Calculated properties

Compound & Space group & Theory & Calculated electronic band gap [eV] \\
\hline
orthorhombic Li$_{10}$Ca$_5$SnSi$_4$S$_{20}$ & I222, orthorhombic & r2SCAN+rVV10 & 2.93 \\
triclinic Bi$_2$O(SeO$_3$)$_2$ & P$\bar{1}$, triclinic & HSE06+D3 & 4.06 \\